Task: estimate the r2SCAN on HSE06 geometries result for Zn on Ti's site in rutile TiO2 in P42/mnm (charge -1, spin 1/2, about Cs symmetry, nucleus: Ti with 6 O at 1.85 to 2.09 Å, 2.09 Å from the atom with the most spin) (remark: this charge is never the stable one).
Answer: quadrupole coupling constant eQV_zz/h for titanium-47 -10.6 MHz and integrated spin magnetization in the atom's Voronoi volume -0.027 electrons